First-principles data

HISS run on near-interface O vacancy in Al2O3/Ge(001), interface 1: Al2O3/top Ge(001) face, depth into amorphous Al2O3: 3.5 Å, site coordination: 3 Al (remark: one site in one model; one charge is only metastable; includes a wider rearrangement of the stack; not converged with the cell's size; a lower structure may be missing; the same calculation in HSE06 missed its lab check) finished: E(+2/+1) − EV, with EV of Ge = 2.89 eV, E(+2/0) − EV, with EV of Ge = 1.90 eV
HISS run on Ge DB backed by three Ge atoms near the Ge(111)/GeO2 interface, Ge side of interface 1, d = 1.0 Å (remark: one site in one model; one charge is only metastable; the same calculation in HSE06 failed its lab check on Si and SiC) finished: E(+1/0) − EV, with EV of Ge = -0.15 eV